Computed values

N12 gives neutral Bi<sub>i</sub> in Sc<sub>2</sub>PBi (R3m, rhombohedral) (28-atom supercell, referenced to the pure elements) (remark: doubtful: it includes the strain energy of another functional's geometry) a formation energy of -0.06 eV.
PBEsol gives neutral As<sub>Sb</sub> in a sheet of SbAsO<sub>3</sub> (30-atom supercell, referenced to the pure elements) a formation energy of 0.34 eV.